rock-salt LaN; DFT (PBE); mass per unit volume 6.796 g cm⁻³; average nearest-neighbor distance ⟨dNN⟩ 2.653 Å; a-axis lattice constant 5.307 Å; average La-site bond length (6 nearest neighbors) 2.653 Å [experiment: density = 6.73 g/cm³ (cubic, 298 K), a = 5.286 Å (rock salt)]
γ-AlTi; DFT (r2SCAN); mass per unit volume 3.870 g cm⁻³; average nearest-neighbor distance ⟨dNN⟩ 2.810 Å; a-axis lattice constant 2.810 Å; lattice parameter c 4.066 Å; min. NN distance for Al 2.810 Å [experiment: AlTi (L1_0, P4/mmm): density = 3.89 g/cm³; AlTi (tetragonal P4/mmm): a = 2.826, c = 4.074 Å (phase in multiphase Dy-doped Ti-Al alloy, XRD Rietveld refinement)]
Hf₂RbPCl₆ [P4/mmm]; DFT (PBEsol); mass per unit volume 4.722 g cm⁻³; average nearest-neighbor distance ⟨dNN⟩ 2.651 Å; a-axis lattice constant 4.917 Å; lattice parameter c 9.981 Å; average Hf-site bond length (6 nearest neighbors) 2.483 Å
ZrHfSr₂O₆ [Pmm2]; DFT (PBEsol); mass per unit volume 6.406 g cm⁻³; average nearest-neighbor distance ⟨dNN⟩ 2.162 Å; a-axis lattice constant 4.106 Å; b-axis length 8.217 Å; lattice parameter c 4.156 Å; average Zr-site bond length (6 nearest neighbors) 2.070 Å
MoC [P4/nmm], at 10 GPa; DFT (PBE); mass per unit volume 8.843 g cm⁻³; average nearest-neighbor distance ⟨dNN⟩ 2.155 Å; min. NN distance for Mo 2.155 Å [experiment: MoC (phase not stated) at ambient pressure: density = 8.5 g/cm³ (pycnometry)]
InAlCdTe₄ [I-4]; DFT (PBEsol); mass per unit volume 5.521 g cm⁻³; average nearest-neighbor distance ⟨dNN⟩ 2.690 Å; a-axis lattice constant 6.130 Å; lattice parameter c 12.24 Å; average In-site bond length (4 nearest neighbors) 2.816 Å
Y2TaNO8 [Cm]; DFT (PBE); mass per unit volume 5.424 g cm⁻³; average nearest-neighbor distance ⟨dNN⟩ 1.830 Å; a-axis lattice constant 14.98 Å; b-axis length 3.560 Å; lattice parameter c 5.752 Å; angle between the a and c axes of the conventional cell 91.43 °
W2Se3Te [P-3m1], P-3m1 order with 5% unlike pairs; PBE+D3(BJ); mass per unit volume 9.696 g cm⁻³; average nearest-neighbor distance ⟨dNN⟩ 2.569 Å; a-axis lattice constant 3.332 Å; lattice parameter c 26.08 Å